r2SCAN meta-GGA predicts that the (100) face of PtGeS (Pca2$_1$, #29) (11.7 Å film) has a conduction band minimum below the vacuum level of 4.96 eV.